We ran rVV10 on an isolated sheet of AuAlClBr3 in P1, No. 1 (2-layer slab) (remark: doubtful) and found that its E_vac − E_VBM is 6.55 eV. When Sn incorporated on the vanadium sublattice (Sn_V) in palmierite-type Sr3V2O8 (x_Sn = 12.5%) is calculated with TASK (remark: doubtful: the cell's symmetry or starting geometry may have kept it from a lower structure), the calculated gap between the highest occupied and lowest unoccupied levels is 0.000 eV. We ran r2SCAN+SOC on the NbAu2(001) surface in I4/mmm, No. 139 (6.0 Å slab) and found that its E_surf is 1.25 J m⁻². When Ni incorporated on the Co sublattice (NiCo) in Mg2FeCo3 in R-3m, No. 166 (substituted fraction x = 1/12) is calculated with HISS (remark: doubtful: the result may owe much to the strain of another method's geometry), the density of electronic states g(E) within roughly 0.4 eV on either side of the Fermi level is 0.233 states/eV per atom, the spin polarisation near the Fermi level is 5.50 %, the net spin magnetic moment per cell is 30.17 Bohr magnetons and the largest local spin magnetic moment μ_spin is 3.262 Bohr magnetons. When the (100) surface of Ba2MgB2S6 in C2/m (5.0 Å film) is calculated with PBEsol, the E_surf is 0.50 J m⁻². We ran HISS+SOC on the YScTe3(010) surface in P21/m, No. 11 (8.4 Å slab) and found that its EA is 4.48 eV. When Al incorporated on the Sn sublattice (AlSn) (next to 3 S and 3 Se) in Pb3Sn3S4Se2 in P-1, No. 2 (substituted fraction x = 1/9) is calculated with rSCAN (remark: doubtful: it includes the strain energy of another functional's geometry), the substitution energy E_sub is -0.41 eV. When Cs6AgAuO2 in P-6m2, No. 187 is calculated with GW (G₀W₀@PBEsol), the calculated band gap E_g is 2.26 eV. When the Fe4Pt3Pd2(001) surface in C2/m, No. 12 (7.7 Å slab) is calculated with vdW-DF-C09, the work function φ is 4.89 eV. We ran HISS on the VAlO3(100) surface in P21/m, No. 11 (9.8 Å slab) (remark: not the ground state; doubtful: it includes the strain energy of another functional's geometry) and found that its E_surf is 1.70 J m⁻². We ran r2SCAN on S substituting for I in LiI in Fm-3m (1 in 27) and found that its cell length a is 5.970 Å, its average distance from the dopant site to its 6 nearest neighbors is 2.415 Å and its volume change per atom is -1.317 %. We ran PBEsol on Cu2I4BrCl in Pm, No. 6 and found that its conduction-band effective mass is 1.83 m₀. We ran HSE06 on Si incorporated on the Al sublattice (SiAl) in Pt2CuAl in P4/mmm, No. 123 (substituted fraction x = 1/8) and found that its substitution energy E_sub is 1.22 eV. When the (110) surface of BaCoTaO5 in C2/c (10.6 Å film) is calculated with HSE03, the largest local spin magnetic moment μ_spin is 2.950 Bohr magnetons. We ran HSE06 on the (110) surface of MgY2Ag in P4/mmm (5.2 Å film) (remark: doubtful: it includes the strain energy of another functional's geometry) and found that its E_surf is 1.02 J m⁻². When a neutral Ar interstitial (Ar_i) in AgGaSe2 in P-4m2, No. 115 (32-atom host supercell, chemical potentials taken from the elemental phases) is calculated with r2SCAN, the energy of formation is 2.54 eV. When In incorporated on the Re sublattice (InRe) in Nb2WReSe8 in Pmm2, No. 25 (substituted fraction x = 1/4) is calculated with rVV10 (remark: doubtful), the net spin magnetic moment per cell is 1.369 Bohr magnetons. When Ga5BN6 in P-62m is calculated with RPA@r2SCAN (remark: doubtful: the cell and its end members may not have kept one structure), the excess enthalpy over a mechanical mixture of P-6m2 BN and P-6m2 GaN is 135.8 meV atom⁻¹. When the Rh2S3(010) surface in Pbcn, No. 60 (6.0 Å slab) is calculated with HISS, the calculated minimum direct band gap is 0.800 eV. As measured, bulk Rh2S3 (orthorhombic, Pbcn) has a band gap of 0.8 eV (thermal gap). We ran WC on the CaIr4Si2(001) surface in P42/mnm, No. 136 (9.6 Å slab) and found that its density of electronic states g(E) within roughly 0.2 eV on either side of the Fermi level is 0.765 states/eV per atom. We ran LDA on a neutral missing Ru atom (VRu) in RuCuCo2Al4 in I4/mmm, No. 139 (32-atom host supercell, chemical potentials taken from the elemental phases) (remark: doubtful: it includes the strain energy of another functional's geometry) and found that its energy of formation is 1.43 eV. When the In2BiO5(110) surface in C2/c, No. 15 (10.0 Å slab) is calculated with PBEsol (remark: doubtful: the cells may differ in a second way, such as a distortion that only some of them made, so their differences needn't come from the stated change), the EA is 5.58 eV. When Ag incorporated on the Al sublattice (AgAl) in gamma-TiAl in P4/mmm, No. 123 (substituted fraction x = 1/16) is calculated with vdW-DF-cx, the density of electronic states g(E) within roughly 0.4 eV on either side of the Fermi level is 0.913 states/eV per atom. When Co5Ir7 in Cmmm, No. 65 is calculated with HSEsol (remark: doubtful: the cell isn't fully relaxed), the mean atomic volume is 13.0 Å³ per atom.